First-principles data

MgSc(CN$_{2}$)N (R3m); DD-r²SCANH; smallest vertical gap relative to the band gap E$_{g}$, both from DD-r2SCANH 0.95 eV
Li2MgNb4O8 (P2/m); DD-r²SCANH with spin-orbit coupling; smallest vertical gap relative to the band gap E$_{g}$, both from DD-r2SCANH 0.04 eV
AgZnPSe4 (I-4); DD-r²SCANH with spin-orbit coupling; smallest vertical gap relative to the band gap E$_{g}$, both from DD-r2SCANH 0.07 eV
Sb3AsS6 (Pmc21); DD-r²SCANH with spin-orbit coupling; smallest vertical gap relative to the band gap E$_{g}$, both from DD-r2SCANH 0.00 eV
AgTeO$_{3}$ (P2$_{1}$/m); DD-r²SCANH with spin-orbit coupling; smallest vertical gap relative to the band gap E$_{g}$, both from DD-r2SCANH 0.19 eV
Mg$_{3}$WO$_{2}$(OH)$_{2}$S$_{2}$ (P3m1); DD-r²SCANH with spin-orbit coupling; smallest vertical gap relative to the band gap E$_{g}$, both from DD-r2SCANH 0.37 eV
HgZnSeS (I2$_{1}$2$_{1}$2$_{1}$); DD-r²SCANH with spin-orbit coupling; smallest vertical gap relative to the band gap E$_{g}$, both from DD-r2SCANH 0.00 eV
NaGaGeSe$_{4}$ (I$\bar{4}$); DD-r²SCANH with spin-orbit coupling; smallest vertical gap relative to the band gap E$_{g}$, both from DD-r2SCANH 0.24 eV
Fr$_{4}$SeCl$_{2}$ (Cmmm); DD-r²SCANH with spin-orbit coupling; smallest vertical gap relative to the band gap E$_{g}$, both from DD-r2SCANH 0.17 eV
ZnAl$_{2}$SiN$_{4}$ (P$\bar{4}$2m); DD-r²SCANH with spin-orbit coupling; smallest vertical gap relative to the band gap E$_{g}$, both from DD-r2SCANH 0.00 eV
MgAl3GeN5 (C2221); DD-r²SCANH with spin-orbit coupling; smallest vertical gap relative to the band gap E$_{g}$, both from DD-r2SCANH 0.03 eV
Mg3ZnO4 (Pm-3m); DD-r²SCANH with spin-orbit coupling; smallest vertical gap relative to the band gap E$_{g}$, both from DD-r2SCANH 1.07 eV
GaAsO4 (Cmmm); DD-r²SCANH with spin-orbit coupling; smallest vertical gap relative to the band gap E$_{g}$, both from DD-r2SCANH 0.00 eV
LuHfHO$_{3}$ (R3m); DD-r²SCANH with spin-orbit coupling; smallest vertical gap relative to the band gap E$_{g}$, both from DD-r2SCANH 0.00 eV
KNbS$_{2}$ (P6$_{3}$/mmc); DD-r²SCANH with spin-orbit coupling; smallest vertical gap relative to the band gap E$_{g}$, both from DD-r2SCANH 0.40 eV
Ca$_{3}$Ti$_{2}$O$_{7}$ (Pnma); DD-r²SCANH; smallest vertical gap relative to the band gap E$_{g}$, both from DD-r2SCANH 0.05 eV
RaSiO3 (P-1); DD-r²SCANH with spin-orbit coupling; smallest vertical gap relative to the band gap E$_{g}$, both from DD-r2SCANH 0.04 eV
Mg$_{2}$Sb$_{3}$(BF$_{4}$)$_{4}$F$_{9}$ (P3); DD-r²SCANH with spin-orbit coupling; smallest vertical gap relative to the band gap E$_{g}$, both from DD-r2SCANH 0.07 eV
LiMgAlF$_{6}$ (P$\bar{3}$1c); DD-r²SCANH; smallest vertical gap relative to the band gap E$_{g}$, both from DD-r2SCANH 0.00 eV
BeAlSiO3N (P21/m); DD-r²SCANH; smallest vertical gap relative to the band gap E$_{g}$, both from DD-r2SCANH 0.28 eV
Zn4In2As3I5 (Amm2); DD-r²SCANH with spin-orbit coupling; smallest vertical gap relative to the band gap E$_{g}$, both from DD-r2SCANH 0.00 eV
Cs$_{3}$As$_{4}$P$_{3}$ (R3); DD-r²SCANH with spin-orbit coupling; smallest vertical gap relative to the band gap E$_{g}$, both from DD-r2SCANH 0.02 eV
LiVMoO$_{6}$ (R3); DD-r²SCANH with spin-orbit coupling; smallest vertical gap relative to the band gap E$_{g}$, both from DD-r2SCANH 0.19 eV
SrIn$_{2}$P$_{2}$ (P6$_{3}$/mmc); DD-r²SCANH with spin-orbit coupling; smallest vertical gap relative to the band gap E$_{g}$, both from DD-r2SCANH 0.00 eV
MgAl$_{2}$SiP$_{4}$ (Pc); DD-r²SCANH; smallest vertical gap relative to the band gap E$_{g}$, both from DD-r2SCANH 0.16 eV
LiSrPO$_{4}$ (P31c); DD-r²SCANH with spin-orbit coupling; smallest vertical gap relative to the band gap E$_{g}$, both from DD-r2SCANH 0.00 eV
Ca$_{2}$Mg(CO$_{3}$)$_{3}$ (P$\bar{3}$c1); DD-r²SCANH; smallest vertical gap relative to the band gap E$_{g}$, both from DD-r2SCANH 0.50 eV
K$_{2}$Ti$_{2}$O$_{5}$ (C2/m); DD-r²SCANH; smallest vertical gap relative to the band gap E$_{g}$, both from DD-r2SCANH 0.01 eV
MgMo$_{2}$O$_{7}$ (P2$_{1}$); DD-r²SCANH with spin-orbit coupling; smallest vertical gap relative to the band gap E$_{g}$, both from DD-r2SCANH 0.04 eV
ordered Zr$_{0.75}$Ti$_{0.25}$O$_{2}$ (I$\bar{4}$2m); DD-r²SCANH with spin-orbit coupling; smallest vertical gap relative to the band gap E$_{g}$, both from DD-r2SCANH 0.12 eV
ordered In$_{0.2}$Al$_{0.8}$N (I$\bar{4}$m2); DD-r²SCANH with spin-orbit coupling; smallest vertical gap relative to the band gap E$_{g}$, both from DD-r2SCANH 0.00 eV
(NH$_{4}$)$_{6}$Zn$_{6}$RhF$_{21}$ (R$\bar{3}$); DD-r²SCANH with spin-orbit coupling; smallest vertical gap relative to the band gap E$_{g}$, both from DD-r2SCANH 0.00 eV